Simulation summary

When a Ga atom (bonded to 4 O; 2.66 Å from the defect) at interstitial H (charge -1; as a hydroxyl; nearest metals Ga at 2.2 Å, In at 2.5 Å, Zn at 2.6 Å, Ga at 2.7 Å and Ga at 2.8 Å) in amorphous InGaZnO4 cooled from the melt at 3 K/ps is calculated with HSE06 on r²SCAN geometries (remark: such values missed their lab check; a learned potential made the glass; it may ionize in a larger cell; metals trap two of the electrons, and in HSE06 such forms are almost never as stable as charge +1; includes a lasting rearrangement of the glass), the ⁷¹Ga NMR quadrupolar coupling parameter C_Q is 13.2 MHz.